Computed values

Crystal & System & Method & Remark & Result \\
\hline
clean Ru(0001) & benzenethiol adsorbed, 1.01 nm² cell & transition-state theory on optB88-vdW//r²SCAN+rVV10 & not checked against measurements & E_a(molecular desorption, 250 °C) in the Arrhenius rate law 2.79 eV; 150 °C rate constant for desorption as the intact molecule, as log10(k/s⁻¹) -13.8; 250 °C rate constant for desorption as the intact molecule, as log10(k/s⁻¹) -7.4; 350 °C rate constant for desorption as the intact molecule, as log10(k/s⁻¹) -3.1; 450 °C rate constant for desorption as the intact molecule, as log10(k/s⁻¹) 0.0 \\
a-SiO2 with an OH site density of 4.1 sites/nm² & bis(tert-butylimido)bis(dimethylamido)molybdenum adsorbed on a full inhibitor layer of bis(dimethylamino)dimethylsilane (bound by SiMe2(NMe2)2 + H* → SiC4H12N* + C2H7N; 2.1 per nm²), less one molecule per cell,, 1.45 nm² cell & transition-state theory on r²SCAN+rVV10 & not checked against measurements; one patch of a glass that a learned potential made; the reference layer relaxed to a lower form; the slab has a lower form; with estimated vibrations & E_a(molecular desorption, 250 °C) in the Arrhenius rate law 0.77 eV; lg(A/s⁻¹) for desorption of the undissociated molecule, T = 250 °C 19.7; 150 °C rate constant for desorption as the intact molecule, as log10(k/s⁻¹) 10.5; 250 °C rate constant for desorption as the intact molecule, as log10(k/s⁻¹) 12.3 \\
clean Mo(110) & trimethylgallium adsorbed on a full inhibitor layer of (dimethylamino)trimethylsilane (bound by SiMe3(NMe2) → SiC5H14N* + ½ H2; 2.0 per nm²), 1.54 nm² cell & transition-state theory on optB88-vdW//r²SCAN+rVV10 & not checked against measurements; it binds more strongly between the inhibitors; rates may be too high at low temperature; with estimated vibrations & E_a(molecular desorption, 250 °C) in the Arrhenius rate law 0.40 eV; 150 °C rate constant for desorption as the intact molecule, as log10(k/s⁻¹) 11.3; 250 °C rate constant for desorption as the intact molecule, as log10(k/s⁻¹) 12.2; 350 °C rate constant for desorption as the intact molecule, as log10(k/s⁻¹) 12.8 \\
a-Al2O3 with an OH site density of 7.2 sites/nm² & HfCl4 adsorbed on a full inhibitor layer of acetylacetone (enol) (bound by Hacac + OH* → C5H7O2* + H2O; 3.6 per nm²), 1.11 nm² cell & transition-state theory on rev-vdW-DF2//r²SCAN+rVV10 & not checked against measurements; one patch of a glass that a learned potential made; the slab has a lower form; with estimated vibrations & E_a(molecular desorption, 250 °C) in the Arrhenius rate law 1.34 eV; 150 °C rate constant for desorption as the intact molecule, as log10(k/s⁻¹) 1.1; 250 °C rate constant for desorption as the intact molecule, as log10(k/s⁻¹) 4.1; 350 °C rate constant for desorption as the intact molecule, as log10(k/s⁻¹) 6.2 \\
bare Cu(111) & SiH2I2 adsorbed on a full inhibitor layer of butanethiol (bound by BuSH → C4H9S* + ½ H2; 6.1 per nm²), less one molecule per cell,, 1.48 nm² cell & transition-state theory on r²SCAN+rVV10 & not checked against measurements; with estimated vibrations & E_a(molecular desorption, 400 °C) in the Arrhenius rate law 0.71 eV; lg(A/s⁻¹) for desorption of the undissociated molecule, T = 400 °C 16.9; 250 °C rate constant for desorption as the intact molecule, as log10(k/s⁻¹) 10.0; 400 °C rate constant for desorption as the intact molecule, as log10(k/s⁻¹) 11.6; 550 °C rate constant for desorption as the intact molecule, as log10(k/s⁻¹) 12.5 \\
clean W(110) & Mo(CO)6 adsorbed on a full inhibitor layer of 1,3-dimethylimidazol-2-ylidene (bound by IMe → C5H7N2* + ½ H2; 3.4 per nm²), 1.48 nm² cell & transition-state theory on optB88-vdW//r²SCAN+rVV10 & not checked against measurements; with estimated vibrations & E_a(molecular desorption, 250 °C) in the Arrhenius rate law 0.58 eV; 150 °C rate constant for desorption as the intact molecule, as log10(k/s⁻¹) 9.5; 250 °C rate constant for desorption as the intact molecule, as log10(k/s⁻¹) 10.9; 350 °C rate constant for desorption as the intact molecule, as log10(k/s⁻¹) 11.7 \\
hydroxylated monoclinic ZrO2(-111) with 4.5 bridging OH nm⁻² & tetrakis(dimethylamido)hafnium adsorbed on a full inhibitor layer of trimethoxy(propyl)silane (bound by Si(nPr)(OMe)3 + H* → SiC5H13O2* + CH4O; 2.3 per nm²), less one molecule per cell,, 1.33 nm² cell & transition-state theory on r²SCAN+rVV10 & not checked against measurements; with estimated vibrations & E_a(molecular desorption, 250 °C) in the Arrhenius rate law 2.27 eV; lg(A/s⁻¹) for desorption of the undissociated molecule, T = 250 °C 25.1; 150 °C rate constant for desorption as the intact molecule, as log10(k/s⁻¹) -2.0; 250 °C rate constant for desorption as the intact molecule, as log10(k/s⁻¹) 3.2; 350 °C rate constant for desorption as the intact molecule, as log10(k/s⁻¹) 6.7 \\
Ge(100)-(2×1), with one H on each dimer atom & SnCl4 adsorbed, 1.28 nm² cell & transition-state theory on optB88-vdW//r²SCAN+rVV10 & not checked against measurements & E_a(molecular desorption, 250 °C) in the Arrhenius rate law 0.42 eV; 150 °C rate constant for desorption as the intact molecule, as log10(k/s⁻¹) 11.0; 250 °C rate constant for desorption as the intact molecule, as log10(k/s⁻¹) 11.9; 350 °C rate constant for desorption as the intact molecule, as log10(k/s⁻¹) 12.6; 450 °C rate constant for desorption as the intact molecule, as log10(k/s⁻¹) 13.0 \\
Cu2O(100) model of the Cu native oxide, with 5.6 bridging OH sites per nm² & trimethoxy(propyl)silane adsorbed, 1.43 nm² cell & transition-state theory on HSE06-D3(BJ)//r²SCAN+rVV10 & not checked against measurements & E_a(molecular desorption, 250 °C) in the Arrhenius rate law 1.09 eV; 150 °C rate constant for desorption as the intact molecule, as log10(k/s⁻¹) 6.4; 250 °C rate constant for desorption as the intact molecule, as log10(k/s⁻¹) 8.9; 350 °C rate constant for desorption as the intact molecule, as log10(k/s⁻¹) 10.6; 450 °C rate constant for desorption as the intact molecule, as log10(k/s⁻¹) 11.7 \\
amorphous Si3N4 with 4.3 NH2 and 4.3 NH per nm², carrying the product of N-H* + Mo(NtBu)2(NMe2)2 → N-Mo(NtBu)2(NMe2)* + HNMe2 & H2 adsorbed, 2.33 nm² cell & transition-state theory on rev-vdW-DF2//r²SCAN+rVV10 & not checked against measurements; one patch of a glass that a learned potential made; the slab has a lower form & E_a(molecular desorption, 250 °C) in the Arrhenius rate law 0.00 eV; 150 °C rate constant for desorption as the intact molecule, as log10(k/s⁻¹) 12.9; 250 °C rate constant for desorption as the intact molecule, as log10(k/s⁻¹) 12.9; 350 °C rate constant for desorption as the intact molecule, as log10(k/s⁻¹) 12.9; 450 °C rate constant for desorption as the intact molecule, as log10(k/s⁻¹) 12.8 \\
bare TiN(100) & bis(cyclopentadienyl)dihydridomolybdenum adsorbed on a full inhibitor layer of bis(dimethylamino)dimethylsilane (bound by SiMe2(NMe2)2 → SiC4H12N* + C2H6N*; 1.1 per nm²), less one molecule per cell,, 1.78 nm² cell & transition-state theory on r²SCAN+rVV10 & not checked against measurements; with estimated vibrations & E_a(molecular desorption, 250 °C) in the Arrhenius rate law 2.10 eV; lg(A/s⁻¹) for desorption of the undissociated molecule, T = 250 °C 17.8; 150 °C rate constant for desorption as the intact molecule, as log10(k/s⁻¹) -7.1; 250 °C rate constant for desorption as the intact molecule, as log10(k/s⁻¹) -2.3; 350 °C rate constant for desorption as the intact molecule, as log10(k/s⁻¹) 0.9 \\
amorphous TiO2 with 4.1 OH per nm² & HfCl4 adsorbed on a full inhibitor layer of (dimethylamino)trimethylsilane (bound by SiMe3(NMe2) + H* → SiC3H9* + C2H7N; 3.4 per nm²), less one molecule per cell,, 1.46 nm² cell & transition-state theory on optB88-vdW//r²SCAN+rVV10 & not checked against measurements; one patch of a glass that a learned potential made; with estimated vibrations & E_a(molecular desorption, 250 °C) in the Arrhenius rate law 1.61 eV; 150 °C rate constant for desorption as the intact molecule, as log10(k/s⁻¹) -0.7; 250 °C rate constant for desorption as the intact molecule, as log10(k/s⁻¹) 2.9; 350 °C rate constant for desorption as the intact molecule, as log10(k/s⁻¹) 5.4 \\
AlN(0001), with NH2 on three in four of the top Al atoms and NH3 on the rest, carrying the product of N-H* + Ru(EtCp)2 → N-Ru(EtCp)* + EtCpH & H2 adsorbed, 1.00 nm² cell & transition-state theory on optB88-vdW//r²SCAN+rVV10 & not checked against measurements; the polar slab has an unscreened field; the precursor's own reaction is doubtful; the reference surface relaxed to a lower form & E_a(molecular desorption, 250 °C) in the Arrhenius rate law 0.01 eV; 150 °C rate constant for desorption as the intact molecule, as log10(k/s⁻¹) 12.2; 250 °C rate constant for desorption as the intact molecule, as log10(k/s⁻¹) 12.2; 350 °C rate constant for desorption as the intact molecule, as log10(k/s⁻¹) 12.2; 450 °C rate constant for desorption as the intact molecule, as log10(k/s⁻¹) 12.2 \\
a-HfO2 with an OH site density of 6.7 sites/nm² & HfI4 adsorbed on a full inhibitor layer of bis(dimethylamino)dimethylsilane (bound by SiMe2(NMe2)2 + H* → SiC4H12N* + C2H7N; 1.7 per nm²), 1.19 nm² cell & transition-state theory on HSE06-D3(BJ)//r²SCAN+rVV10 & not checked against measurements; one patch of a glass that a learned potential made; with estimated vibrations & E_a(molecular desorption, 250 °C) in the Arrhenius rate law 0.87 eV; 150 °C rate constant for desorption as the intact molecule, as log10(k/s⁻¹) 7.4; 250 °C rate constant for desorption as the intact molecule, as log10(k/s⁻¹) 9.4; 350 °C rate constant for desorption as the intact molecule, as log10(k/s⁻¹) 10.8 \\
a-Ta2O5 with an OH site density of 4.7 sites/nm² & butanethiol adsorbed, 1.27 nm² cell & transition-state theory on optB88-vdW//r²SCAN+rVV10 & not checked against measurements; one patch of a glass that a learned potential made; the slab has a lower form & E_a(molecular desorption, 250 °C) in the Arrhenius rate law 1.29 eV; 150 °C rate constant for desorption as the intact molecule, as log10(k/s⁻¹) 2.8; 250 °C rate constant for desorption as the intact molecule, as log10(k/s⁻¹) 5.8; 350 °C rate constant for desorption as the intact molecule, as log10(k/s⁻¹) 7.8; 450 °C rate constant for desorption as the intact molecule, as log10(k/s⁻¹) 9.2 \\